Computed values

Crystal & Space group & Case & Functional & 300 K lattice-scattering resistivity in the basal plane [uOhm cm] & 300 K lattice-scattering resistivity along c [uOhm cm] & EPC constant λ & Electron mean free path (EMFP) at 300 K [nm] \\
\hline
HfReSi & P-62m, no. 189 & - & DFT-PBEsol & 75.29 & 24.55 & 0.194 & 8.913 \\
W5MoSi2 & P-4m2 & on the lattice of V5MoSi2 & DFT-PBEsol & 8.194 & 8.813 & 0.350 & 11.05 \\
Mo2W5 & R-3m, no. 166 & on the lattice of Ti2W5 & DFT-PBEsol & 5.828 & 5.397 & 0.304 & 15.38 \\
MoSn2 & I4/mcm, no. 140 & - & DFT-r2SCAN & 21.82 & 30.91 & 0.182 & 12.37 \\